DFT results

HISS run on interstitial hydrogen in amorphous indium gallium zinc oxide (In:Ga:Zn = 2:2:1), sample #7 (168 atoms), Fermi level at the CBM, relative to ½H2 (remark: a learned potential made the glass; not checked against measurements; includes a lasting rearrangement of the glass) finished: minimum formation energy across sites in the -1 charge state (O–H configuration with two electrons trapped nearby) = -0.20 eV
optB88-vdW on rev-vdW-DF2 geometries run on bare wurtzite ZnO(10-10), ordered monolayer of the phosphonic acid C4H11O3P (R-PO(OH)2 → RPO3H* + H*, R = butyl, H* on a surface anion), molecular coverage 2.98 nm⁻², 1 per periodic cell (remark: not checked against measurements) finished: monolayer formation energy per molecule from the uncoated substrate and the vapor (negative values favorable) = -3.79 eV
HSE06 on r2SCAN geometries run on amorphous indium zinc oxide with an atomic In:Zn ratio of 1:2, In atom (neighbours O at 2.15, 2.18, 2.21, 2.25, 2.25 and 2.25 Å; nearest metal Zn at 2.98 Å; 3.53 Å from the defect) at an O vacancy (charge +1; the missing O was bonded to 2 In and 2 Zn; nearest metals In at 1.8 Å, Zn at 2.0 Å, In at 2.6 Å, Zn at 3.0 Å and Zn at 3.0 Å) (remark: a learned potential made the glass; this form is never the stable one in HSE06) finished: s contribution to the local spin moment in the PAW sphere = -0.001 electrons, np↑ − np↓ within the atomic PAW sphere = -0.002 electrons, d-projected spin population within the atomic PAW sphere = -0.001 electrons
HSE06 on r2SCAN+rVV10 geometries run on wurtzite AlN with Mg on 16.7% of the cation sites and Ti on 16.7% of the cation sites, (0001) film at +2% biaxial strain, one quasi-random Al32Mg8Ti8N48 cell (remark: this method missed its lab check) finished: calculated band gap (counting any defect levels) = 2.71 eV
r2SCAN+rVV10//rev-vdW-DF2 run on the reaction C2H4* → CH2CH* + H* on Si-terminated NbSi2(10-12) (remark: not checked against measurements) finished: reaction energy with each species adsorbed separately = -0.25 eV
rev-vdW-DF2 run on W_Mo with an adjacent Te vacancy in freestanding single-layer 2H-MoTe2 (remark: not checked against measurements) finished: formation energy when neutral (from bcc W, bcc Mo and solid Te) = 2.94 eV
ωB97X-D3(BJ) run on gaseous Nb(OMe), name: methoxoniobium finished: r(Nb-O) = 1.895 angstrom
r2SCAN+rVV10 run on isolated slab of 4 cation layers cleaved from bulk rutile TiO2 (P42/mnm) along the (110) plane, 2×1 surface unit cell, area 38 Å², H2O adsorbed on both sides, 5 on each (remark: the same calculation in HSE06 missed its lab check; some molecules are loosely bound and turn easily; sensitive to the arrangement of H; the k-mesh can miss a band edge) finished: ionisation energy I from bulk Ev (mean of top and bottom faces) = 6.64 eV
HSE06 (relaxed in HSE06) + transition-state theory with r2SCAN prefactors run on O-vacancy defect in low-density a-InGaZnO4 (5.24 g cm⁻³), sample #1, 168 atoms (remark: a learned potential made the glass; not checked against measurements; corrected for the glass's own relaxation) finished: log D (base 10, D in cm²/s) for the +2 charge state at 100 °C = -20.0, log D (base 10, D in cm²/s) for the +2 charge state at 200 °C = -16.2, log D (base 10, D in cm²/s) for the +2 charge state at 300 °C = -13.7, log D (base 10, D in cm²/s) for the +2 charge state at 400 °C = -12.1
scalar-relativistic r2SCAN run on isolated system of one neutral strontium atom and one neutral thallium atom, lowest state found, V(r)/(Z_1Z_2e²/4πε_0r) (remark: not checked against measurements; lacks spin-orbit coupling, which matters here) finished: ratio of the interatomic potential to the unscreened nuclear Coulomb repulsion at 1.1 Å = 0.00444, ratio of the interatomic potential to the unscreened nuclear Coulomb repulsion at 1.2 Å = 0.00323, ratio of the interatomic potential to the unscreened nuclear Coulomb repulsion at 1.3 Å = 0.00238, ratio of the interatomic potential to the unscreened nuclear Coulomb repulsion at 1.4 Å = 0.00177, ratio of the interatomic potential to the unscreened nuclear Coulomb repulsion at 1.5 Å = 0.00132, ratio of the interatomic potential to the unscreened nuclear Coulomb repulsion at 1.6 Å = 0.000991
r2SCAN+rVV10 run on amorphous SiBCN (hydrogen content 8 at.%, cell composition Si28B24N54C8H10), reaction Si-C + H2O → Si-OH + H-C of one molecule with one Si-C bond, single typical site prior to adsorption: bond length 1.81 Å, Si to be attacked with 2 N and 2 C neighbors, departing C with 2 B and 2 Si neighbors at 81°, 104° and 132° to the bond (remark: the glass is a bond-switching model) finished: net atomic charge on the attacked Si (Bader) = 2.94 e, Bader charge of the leaving carbon = -2.72 e
scalar-relativistic r2SCAN run on isolated system of one neutral manganese atom and one neutral barium atom, lowest-energy spin-unrestricted solution found finished: net number of unpaired electrons at 0.8 Å = 1, net number of unpaired electrons at 0.9 Å = 1, net number of unpaired electrons at 1 Å = 1, net number of unpaired electrons at 1.1 Å = 1, net number of unpaired electrons at 1.2 Å = 1, net number of unpaired electrons at 1.3 Å = 1